First-principles data

Compound, Space group, Method, Total magnetic moment per atom [μ_B/atom]
HoLiO₂, R3̄m, r²SCAN0, 1.00